Calculated properties

compound; space group; case; method; remark; result
amorphous Al₂O₃ surface bearing 7.2 OH groups per nm²; -; "reaction [C4H9O3P]H* + Mo(NtBu)2(NMe2)2 → [C4H9O3P]Mo(NtBu)2(NMe2)* + HNMe2 (Mo(NtBu)2(NMe2)2 = bis(tert-butylimido)bis(dimethylamido)molybdenum) at a full inhibitor layer of butylphosphonic acid (bound by BuPO3H2 + OH* → PC4H10O3* + H2O; 5.4 per nm²), simulation cell cross-section 1.11 nm²"; ωB97M-V//r2SCAN+rVV10; "not checked against measurements; one patch of a glass that a learned potential made; the reference layer relaxed to a lower form; the slab has a lower form"; saddle-point energy relative to the isolated reactants 0.24 eV
beta-Ga2O3; C2/m; interstitial C, net spin 0 μB at charge +4 and 1 μB at charge +3; DFT-r2SCAN; one charge is never the lowest (negative U); "configuration-coordinate difference ΔQ between the q = +4 and q = +3 equilibrium geometries 2.87 amu^½ Å; ΔR_max between charge states +4 and +3 0.24 Å"
gas-phase reaction TaCl2 → TaCl + Cl; -; -; a collision-limit estimate on CCSD(T)//PBE0-D3(BJ); "not checked against measurements; a ground state's spin is unsure; spin-orbit coupling is treated only roughly; a large T1 diagnostic; the program warned about an electronic state"; "common logarithm of an upper bound on the high-pressure-limit rate constant in s⁻¹ at 200 °C -42.9; common logarithm of an upper bound on the high-pressure-limit rate constant in s⁻¹ at 300 °C -32.6; common logarithm of an upper bound on the high-pressure-limit rate constant in s⁻¹ at 400 °C -25.3"
diamond cubic Si; Fd-3m; interstitial O; DFT-HSE06; -; minimum O–Si interatomic distance in charge state 0 1.63 Å
an O vacancy holding one H in amorphous In-Ga-Zn oxide (In:Ga:Zn = 1:3:2); -; mean over 5 sites with 2 Ga + 1 Zn around the site; DFT-HSE06; "a learned potential made the glass; not checked against measurements; the RPA puts such levels lower in energy; some of its traps are shallow in r2SCAN, and may ionise in a larger cell"; "trap depth E_c − E_t (+/−) -0.18 eV; (+1/-1) charge transition level below the conduction band minimum, after any downhill hop in each charge state -0.39 eV"
CF adsorbed on Ru(0001) precovered with 3.9 C per nm²; -; 1.02 nm² cell; optB88-vdW//rev-vdW-DF2; "the same calculation in rev-vdW-DF2 missed its lab check on clean surfaces; the search may have missed a lower arrangement of the layer"; "reaction energy to form it from the gases CH₄, HF and H₂ 1.56 eV; adsorption energy difference from the bare surface (positive if weaker) 0.50 eV"
metal–ferroelectric–metal stack (P4mm PbTiO₃ (001) film, IrAl (001) electrodes with Ir termination, short-circuited); -; 17-cation-layer film, PbO termination, CsCl-structured IrAl strained to the film lattice, abrupt monodomain model, polarization pointing from the first layer to the last; r2SCAN+rVV10; "not checked against measurements; the electrode is strained by up to 8.3%"; "N(E_F) in cation plane 1 0.13 per eV per cation; N(E_F) in cation plane 2 0.041 per eV per cation; N(E_F) in cation plane 3 0.0046 per eV per cation; N(E_F) in cation plane 4 0.0013 per eV per cation; N(E_F) in cation plane 5 0.00012 per eV per cation; N(E_F) in cation plane 6 4.1e-05 per eV per cation"
a-InGaZnO₄ (cooling rate 270 K/ps); -; "O atom (neighbours Ga at 1.83 Å (which has 4 O), Zn at 2.07 Å (4 O), Zn at 2.07 Å (3 O), In at 2.14 Å (6 O); 3.06 Å from the defect) at an O vacancy (charge +2; the missing O was bonded to 1 In, 1 Ga and 1 Zn; nearest metals Zn at 2.1 Å, In at 2.5 Å, Ga at 3.0 Å, Ga at 3.1 Å and Ga at 3.5 Å)"; DFT-r2SCAN; "such values missed their lab check; a learned potential made the glass; the sign means little, as η is near 1"; "NQCC C_Q for ¹⁷O 2.52 MHz; η_Q 0.95"